Simulation summary

| Crystal | System | Functional | Remark | Result |
|---|---|---|---|---|
| bilayer of GaSe-type GaInS2 (S-Ga-In-S from the bottom) on SnSe2 in AbC AbbA stacking | anion positions in capital letters, lowest plane first, strained to remove the lattice mismatch | HSE06 on r2SCAN+rVV10 geometries | not checked against measurements | valence band maximum at 0.22 of the way from Γ to M relative to the upper vacuum level -6.745 eV; contribution of layer 1 from the bottom to the valence band maximum 100 %; contribution of layer 2 from the bottom to the valence band maximum 0.00 %; conduction band minimum at M relative to the top vacuum level -5.334 eV; CBM weight on layer 1 from the bottom 97 %; CBM weight on layer 2 from the bottom 3 % |
| 4L GaSe (AbbA BccB CaaC AccA stacking) | stacking order: bottom → top, anions: uppercase | rev-vdW-DF2 with spin-orbit coupling | not checked against measurements | valence band edge E$_{v}$ relative to the upper vacuum level (at fractional position 0.11 along the line from Γ to K) -5.425 eV; contribution of layer 1 from the bottom to the valence band maximum 14 %; contribution of layer 2 from the bottom to the valence band maximum 35 %; contribution of layer 3 from the bottom to the valence band maximum 36 %; contribution of layer 4 from the bottom to the valence band maximum 15 %; E$_{CBM}$ at Γ w.r.t. the vacuum above the top surface -4.416 eV |
| stack of 6 WSe$_{2}$ monolayers in AbA BcB CaC BcB CaC AbA order | stacking order: bottom → top, anions: uppercase | HSE06 on r2SCAN+rVV10 geometries | not checked against measurements | valence band maximum at the Γ point with respect to the top-surface vacuum level -5.291 eV; contribution of layer 1 from the bottom to the valence band maximum 2 %; contribution of layer 2 from the bottom to the valence band maximum 11 %; contribution of layer 3 from the bottom to the valence band maximum 27 %; contribution of layer 4 from the bottom to the valence band maximum 30 %; contribution of layer 5 from the bottom to the valence band maximum 24 % |
| antiparallel CdCl$_{2}$/GaSe heterobilayer with AbbA BaC stacking (CdCl$_{2}$ on top) | anion positions in capital letters, lowest plane first, strained to remove the lattice mismatch | r2SCAN+rVV10 | not checked against measurements | valence band edge E$_{v}$ relative to the upper vacuum level (at fractional position 0.21 along the line from Γ to K) -5.980 eV; contribution of layer 1 from the bottom to the valence band maximum 97 %; contribution of layer 2 from the bottom to the valence band maximum 3 %; E$_{CBM}$ at Γ w.r.t. the vacuum above the top surface -3.765 eV; CBM weight on layer 1 from the bottom 55 %; CBM weight on layer 2 from the bottom 45 % |